{"compound": "α-cristobalite SiO2(101) with 4.9 single silanols per nm²", "system": "band of the bend of OH bonded to Si (mixed with the Si-O stretch of OH bonded to Si; 3 modes per cell) at the reacting site after the step O-H* + HfCl4 → O-HfCl3* + HCl, 1.6 nm² cell", "method": "rev-vdW-DF2", "remark": "not checked against measurements; the product may have lower forms; less sure, as it couples to atoms that were held", "absolute IR intensity A per cell (E-field perpendicular to the surface) [km/mol]": 100}
{"compound": "aminated monoclinic HfO2(001), with 3.8 bridging NH2 and 3.8 bridging OH per nm²", "system": "band of the symmetric N-H stretch of NH2 bonded to two Hf (4 modes per cell), cell area 1.1 nm²", "method": "r2SCAN+rVV10", "remark": "not checked against measurements", "absolute IR intensity A per cell (E-field perpendicular to the surface) [km/mol]": 5.8}
{"compound": "β-Si3N4(0001) with NH2 and NH coverages of 6.0 and 6.0 nm⁻²", "system": "band of the rock of CH3 bonded to N (mixed with the antisymmetric deformation of CH3 bonded to N; the highest in wavenumber of 4 such; one mode per cell) at the reacting site after the step N-H* + SiMe2(NMe2)2 → N-SiMe2(NMe2)* + HNMe2, cell area 1.5 nm²", "method": "r2SCAN+rVV10", "remark": "not checked against measurements; the product may have lower forms", "absolute IR intensity A per cell (E-field perpendicular to the surface) [km/mol]": 11}
{"compound": "bare Mo(110)", "system": "band of the in-plane vibration of H bonded to three Mo (mixed with the up-and-down vibration of H bonded to three Mo; 4 modes per cell) at the reacting site after the step H2 → H* + H* (H2 dissociates at a bond to H), 1.1 nm² cell", "method": "r2SCAN+rVV10", "remark": "not checked against measurements; the product may have lower forms", "absolute IR intensity A per cell (E-field perpendicular to the surface) [km/mol]": 0.7}
{"compound": "otherwise H-covered 4H-SiC(000-1) with bilayer steps", "system": "band of the Si-H stretch of SiH3 bonded to Si (the higher in wavenumber of 2 such; one mode per cell) at the reacting site after the step SiH4(g) → SiH3* + H* (at an atom of a step's edge and the lower terrace's nearest (bare Si and bare C); with very narrow terraces), cell area 2.6 nm²", "method": "r2SCAN+rVV10", "remark": "not checked against measurements; the product may have lower forms", "absolute IR intensity A per cell (E-field perpendicular to the surface) [km/mol]": 0.5}
{"compound": "clean Si(111)-2×2 with adatoms", "system": "band of the antisymmetric Si-H stretch of SiH3 bonded to Si (one mode per cell) at the reacting site after the step Si2H6(g) → Si2H5* + H* (at an adatom and the nearest rest atom (bare Si and bare Si)), 1.5 nm² cell", "method": "DFT (PBEsol)", "remark": "not checked against measurements; the product may have lower forms", "absolute IR intensity A per cell (E-field perpendicular to the surface) [km/mol]": 48}
{"compound": "Ge(100)-(2×1), with one H on each dimer atom", "system": "band of the skeletal bend at N bonded to two C and Hf (mixed with the torsion of CH3 bonded to C; skeletal bend at Hf bonded to Ge and three N; the 3rd highest in wavenumber of 3 such; one mode per cell) at the reacting site after the step Ge-H* + Hf(NEtMe)4 → Ge-Hf(NEtMe)3* + HNEtMe, 1.3 nm² cell", "method": "DFT (PBEsol)", "remark": "not checked against measurements; the product may have lower forms", "absolute IR intensity A per cell (E-field perpendicular to the surface) [km/mol]": 0.0}
{"compound": "hydroxylated α-Al2O3(0001) surface with 15.3 bridging OH groups per nm²", "system": "band of the bend of OH bonded to two Al (mixed with the bend of OH bonded to two Al and Hf; the 2nd highest in wavenumber of 4 such; 2 modes per cell) at the reacting site after the step O-H* + O-HfCl3* → (O)2HfCl2* + HCl (earlier: HfCl4 binds at O-H and loses Cl as HCl), cell area 1.4 nm²", "method": "DFT (PBEsol)", "remark": "not checked against measurements; the product may have lower forms; rough, from few k-points", "in-plane IR intensity per cell (x + y) [km/mol]": 260}
{"compound": "bare Ru(0001)", "system": "band of the antisymmetric N-C stretch of CH3 bonded to N (mixed with the skeletal bend at Hf bonded to three N and three Ru; one mode per cell) at the reacting site after the step Hf(NMe2)4 → Hf(NMe2)3* + NMe2*, 1.0 nm² cell", "method": "DFT (PBEsol)", "remark": "not checked against measurements; the product may have lower forms", "absolute IR intensity A per cell (E-field perpendicular to the surface) [km/mol]": 5.8}
{"compound": "AlN(10-10), with one NH2 on each top Al and one H on each top N", "system": "band of the antisymmetric N-H stretch of weakly hydrogen-bonded NH2 bonded to Al (4 modes per cell) at the reacting site before the step N-H* + Hf(NMe2)4 → N-Hf(NMe2)3* + HNMe2, 0.9 nm² cell", "method": "r2SCAN+rVV10", "remark": "not checked against measurements", "absolute IR intensity A per cell (E-field perpendicular to the surface) [km/mol]": 1.4}
{"compound": "GaN(0001) with 0.75 ML OH and 0.25 ML H2O on the top-layer Ga atoms", "system": "band of the torsion of OH bonded to Ga (the 4th highest in wavenumber of 4 such; one mode per cell), cell area 1.0 nm²", "method": "DFT (PBEsol)", "remark": "not checked against measurements; the slab has an unscreened polarization field", "absolute IR intensity A per cell (E-field perpendicular to the surface) [km/mol]": 2.0}
{"compound": "amorphous Si2N2O slab bearing 1.7 NH2, 3.4 OH and 3.4 NH per square nanometer of surface", "system": "band of the O-H stretch of OH bonded to Si (the lower in wavenumber of 2 such; one mode per cell), cell area 1.2 nm²", "method": "DFT (PBEsol)", "remark": "not checked against measurements; one small patch, and a learned potential made the glass", "absolute IR intensity A per cell (E-field perpendicular to the surface) [km/mol]": 13}